First-principles data

| Crystal | Space group | System | Method | Remark | Result |
|---|---|---|---|---|---|
| MoF5(ads) on Mo3Si(110) (Si-term., 3.0 N(CH3)2/nm² preadsorbed) | - | cell cross-section 1.35 nm^2 | RPBE//rev-vdW-DF2 | the same calculation in rev-vdW-DF2 missed its lab check on clean surfaces; the layer rearranges into a higher form than its reference, and a lower one may exist; an adsorbed state may be short-lived | ΔE_ads relative to the clean surface (positive = weaker adsorption) 0.61 eV |
| ZnO | - | complex formed by Ag substituting for Zn and Mg substituting for Zn (Ag_Zn–Mg_Zn), charge +1, spin 1, about C1 symmetry, nucleus: Zn with 4 O at 1.95 to 2.01 Å, 3.41 Å from the atom with the most spin | PBEsol on HSE06 geometries | - | eQV_zz/h (⁶⁷Zn) 7.93 MHz; Voronoi atomic spin population ρ 0.012 electrons |
| amorphous InGaZnO4 slab bearing 6.9 OH per square nanometer of surface | - | band of the Al-O stretch of O bonded to Al, In and Zn (mixed with the Zn-O stretch of O bonded to Al, In and Zn; the higher in wavenumber of 2 such; one mode per cell) at the reacting site after the step O-H* + O-AlCl2* → (O)2AlCl* + HCl (earlier: AlCl3 monomer binds at O-H and loses Cl as HCl), supercell cross-section 1.2 nm² | GGA-PBEsol | one small patch, and a learned potential made the glass; other bonds also changed, which the equation doesn't show; the product may have lower forms | average interatomic distance in the bonds that stretch 1.807 angstrom |
| Si | Fd-3m | interstitial helium atom at the Frank partial dislocation bounding an extrinsic stacking fault, Burgers vector 1/3⟨111⟩, line along ⟨110⟩, fault plane (111), core structure: 5/7 ring, with every atom fourfold, one defect per 15.4 Å of line | r²SCAN | this method missed its lab check | defect–dislocation binding energy for q = 0, positive for attraction 0.39 eV |
| interstitial F near the interface of SiO2 on Si(001) (model 2) | - | 1.3 Å into the Si from interface 1, bonded to 2 Si at charge +1, bonded to 1 Si at charge -1, Fermi level at the VBM of Si, against F2 molecules | HISS | one site in one model; includes a wider rearrangement of the stack; its rebonding leaves an atom further out short of a bond; the defect moves or rebonds away from this site; its depth differs with its charge; not checked against measurements | ΔH_f (q = -1) -2.77 eV |
| H_i defect in amorphous In-Si oxide, cation ratio In:Si = 5:1 | - | sample #5, 155 atoms | HSE06 | a learned potential made the glass; not checked against measurements; the RPA puts such levels lower in energy | (+1/-1) transition level below the conduction band minimum (most stable site for each charge state, hydride only for charge -1) -1.21 eV; (+1/-1) charge transition level below the conduction band minimum, between the most stable site of each charge state -0.57 eV |
| 4H-SiC | - | Pt substituting for Si (Pt_Si), 4H polytype, +2 charge state, Si site with 4 C neighbors at 1.89–1.90 Å | r²SCAN | such values missed their lab check; the frozen core may make Si's shifts 10 to 20% too large | average change in silicon 2p binding energy from its perfect-crystal value for 9 atoms 3.1 Å from the defect center (initial-state approximation) 0.81 eV; average change in silicon 2p binding energy from its perfect-crystal value for 2 atoms 3.2 Å from the defect center (initial-state approximation) 0.81 eV |
| bare La2O3(0001) in its hexagonal polymorph | - | ordered monolayer of the alcohol C8H18O (R-OH → RO* + H*, R = octyl, H* on a surface anion), coverage 4.99 molecules nm⁻², 2 per surface cell | rev-vdW-DF2 | includes a rearrangement of the surface | number of gauche defects in the tails 0 per cell; average number of bonds between adsorbate and surface, N_b 3 per molecule; average O(molecule)–La(surface) bond distance 2.63 angstrom |
| vapor-phase conversion of RuOF4 and GeH4 into RuH(O)F3 and GeH3F by exchange of ligands | - | - | ωB97X-D3(BJ) | - | Ru–F interatomic distance for the bond that reacts in the first reactant 1.83 angstrom; Mayer's bond order for the reacting ruthenium-fluorine bond in the first-listed reactant 0.83; Hirshfeld partial charge on the Ru atom of the first reactant 1.00 e; bond distance d(Ge–H) (reactant 2, reacting bond) 1.53 angstrom; Mayer bond index for the Ge-H bond that reacts in the second reactant 0.96; q_Hirshfeld(Ge) in reactant 2 0.24 e |
| amorphous SiO2 with 1.4 free OH per nm² | - | etch step (*O)2SiF2 + HF(g) + NH3(g) → (*O)SiF3 + *OH + NH3(g) (HF breaking the Si-O back bond, with NH3 as the proton's relay; once the site has reacted with 1 HF), at the Si that starts bonded to F at 1.58, F at 1.58, O at 1.59 and O at 1.60 Å, whose 1.60 Å bond breaks, 1.45 nm² cell | HSE06-D3(BJ)//r2SCAN+rVV10 with a ωB97M-V cluster correction | not checked against measurements; a better way to the gas may need less; one patch of a glass that a learned potential made; one site of one small amorphous model; the surface is metastable, as it has a lower form | desorption energy of the gas-phase product 0.62 eV |
| BAs (F-43m) at 6.25% Ge occupancy of the As site (2.3×10²¹ Ge atoms per cm³) | - | periodic charge-neutral doping, pristine r2SCAN lattice constants, SOC not included | HSE06 on r2SCAN geometries | this method missed its lab check | computed carrier-induced bandgap shift at matched hole density (undoped host, uniform neutralising background) -0.035 eV; Drude effective mass of the pure host with as many valence-band holes on a homogeneous negative background 0.374 mₑ; unscreened ħω_p (undoped host, same hole concentration in jellium) 2.90 eV |
| clean monoclinic HfO2(-111) surface | - | F atom (bonded to Cl, and to Hf of the surface; F-Cl 1.85 Å, F-surface Hf 2.29 Å) of intact adsorbed ClF3, adsorbed at a surface density of 0.76 × 10¹⁴ per cm² | HSE06 ΔSCF on r2SCAN+rVV10 geometries | not checked against measurements; at best metastable, as a reacted form is lower; less sure, as electrons probably drifted into a level that the hole pulls down | F 1s BE relative to that of F bound to Cl in ClF3 vapor (1.71 Å from the adjacent heavy atom) -1.80 eV |
| bare Cu(111) slab | - | surface Cu atom (bonded to H and 9 Cu, and to Al of the adsorbate; 0.1 Å above the adsorbate-free surface's top heavy atom; one of 2 alike) beside intact adsorbed AlH3(NEtMe2), adsorbed at a surface density of 1.14 × 10¹⁴ per cm² | r2SCAN+rVV10 | at best metastable, as a reacted form is lower | length of the Cu–H bond 1.60 angstrom; shortest Cu–Cu bond length 2.50 angstrom; d_max(Cu–Cu) 2.60 angstrom; copper–aluminum bond distance to the adsorbate 2.46 angstrom |
| Si3H8* + I* → SiH3SiH2SiH2* + HI* on Mo/Si-terminated tetragonal MoSi2(110) | - | - | harmonic transition-state theory on RPBE//rev-vdW-DF2 | an adsorbate has partly split | log10(k_f/s⁻¹) at 200 °C, per site at unit coverages 1.1; log10(k_f/s⁻¹) at 300 °C, per site at unit coverages 3.2; log10(k_f/s⁻¹) at 400 °C, per site at unit coverages 4.7 |
| β-Ga2O3 | C2/m | complex formed by Mg substituting for Ga and the Ga self-interstitial (Mg_Ga–Ga_i), ground-state configuration in each charge state | HSE06 | a charge isn't stable at this strain; not checked against measurements | strain-induced shift in formation energy under +2% in-plane biaxial strain on (001), charge state q = 0 -248 meV |
| Σ9 (221)[1-10] symmetric tilt grain boundary in fluorite CoSi2 with P at the Co site | - | solute coverage 0.79 atoms/nm² | r²SCAN | not checked against measurements; the solute's site lies off the boundary plane | segregation energy from the same sort of site in bulk CoSi2 (negative if bound) at the most stable site 0.06 eV |
| reaction IrCl(CO)3* + B* → Ir(CO)3* + BCl* on Ir(111) precovered with 21.3 B per nm² | - | cell cross-section 1.03 nm^2 | r2SCAN+rVV10//rev-vdW-DF2 | the same calculation in rev-vdW-DF2 missed its lab check on clean surfaces' barriers; the surface itself rearranges; an adsorbed state may be short-lived; the search may have missed a lower arrangement of the layer | activation energy relative to the separately adsorbed reactants 1.15 eV |
| polar Pca2₁ phase of Hf0.5Zr0.5O2 with 3.12 cat.% Sr and compensating vacancies on 1.56% of O sites | - | biaxially strained (+1%) (111) film, single Zr16Hf15SrO63 SQS, coherent polarization reversal, O-crossing path through Pbcm (cation planes traversed) | r2SCAN+rVV10 | - | transition-state cell volume normalised by the number of cation sites 33.58 Å3; computed E_g (at the transition state) 3.91 eV |
| a free-standing (010) film of 2 cation layers cut from polar orthorhombic (Pca21) ZrO2 | - | polar axis c, with 2 H2O taken up on each face per 27 Å² cell | PBEsol on r2SCAN+rVV10 geometries | not checked against measurements | energy measured from the monoclinic (P21/c) bulk and a reservoir of free H2O at 0 K -85.7 meV per cation |
| wurtzite GaN | P63mc | Mn on Ga's site next to a vacancy of N, net spin 3 μB at charge +2 and 4 μB at charge +1 | HSE06 | such values missed their lab check | free-to-bound emission linewidth at 0 K (electron capture in charge state +2) 0.45 eV |
| SiCl4(ads) on TaSi2(10-12) (Si-term., 3.9 N(CH3)2/nm² preadsorbed) | - | cell cross-section 1.53 nm^2 | rev-vdW-DF2 | - | q_Bader(ads) 0.00 e; adsorption-induced work function shift Δφ 0.04 eV; harmonic ν_max of the adsorbate 596 cm^-1 |
| HCHO* dissociation to CH2* + O* over Si-terminated HfSi(210) (lattice constants b < c < a) | - | - | rev-vdW-DF2 | - | length of the breaking C-O bond in the transition state 2.11 angstrom; modulus of the imaginary harmonic frequency of the transition structure on a rigid slab 317 cm^-1; q_Bader(ads) at the TS -1.58 e; ΔZPE‡ (forward) -0.09 eV |
| amorphous InGaO_x (In/Ga = 1/1) | - | Ga atom (bonded to 4 O; 3.81 Å from the defect) at an O vacancy (charge +2; the missing O was bonded to 3 Ga; nearest metals Ga at 2.0 Å, Ga at 2.2 Å, Ga at 2.3 Å, Ga at 3.2 Å and In at 3.5 Å) | LAK on r2SCAN geometries | such values missed their lab check; a learned potential made the glass | ⁷¹Ga C_Q -10.7 MHz |
| NiSi2 | Fm-3m | random substitution of nickel by tungsten, Ni-site fraction 9%, overall site fraction 2.9/100 | r2SCAN on PBEsol geometries | - | approximate percentage of the projected density of states at E_F on Ni atoms 57 %; approximate percentage of the projected density of states at E_F on Si atoms 32 %; approximate percentage of the projected density of states at E_F on W atoms 11 % |